crystal  symmetry  system  method  plasma energy of the free electrons [eV]
RbSe  P63/m  -  r²SCAN, from the optical spectrum  2.36
tetragonal Y2BiO2  I4/mmm  -  r²SCAN, from the optical spectrum  4.81
monoclinic Y3Pd2Pt4In3  C2/m  wavelength: 633, thickness: 10  PBEsol, from the optical spectrum  4.34
cubic ZnAl3  Pm-3m  -  r²SCAN, from the optical spectrum  11.86